DFT results

GGA-PBEsol gives the band of the antisymmetric C-H stretch of CH2 bonded to C and Si (mixed with the C-H stretch of CH2 bonded to two C; one mode per cell) at the reacting site before the step O-H* + O-Si(nPr)Cl2* → (O)2Si(nPr)Cl* + HCl (earlier: Si(nPr)Cl3 binds at O-H and loses Cl as HCl) on amorphous SiO2 with 4.1 OH/nm² (1.5 nm² surface cell) (remark: not checked against measurements; one small patch, and a learned potential made the glass) a per-cell infrared absorption intensity for light polarized normal to the surface of 0.8 km/mol.